formula & space group & method & result \\
\hline
Pd$_{2}$Co$_{3}$In$_{3}$ & P-62m & DFT-PBEsol & net spin moment 0.49 μB/atom \\
ordered TiPtGe$_{0.75}$Si$_{0.25}$ & Amm2 & PET-OMAD-S (machine-learned potential) & lowest zone-center optical phonon frequency (negative if imaginary) 76.06 1/cm; average lattice thermal conductivity at room temperature 18.82 W m-1 K-1; mean phonon thermal conductivity κ$_{ph}$ at room temperature, excluding phonon-isotope scattering 19.13 W m-1 K-1 \\